First-principles data

Crystal, Symmetry, Functional, Theoretical band-gap energy [eV]
LaCoAs, #109, PBEsol, 0.00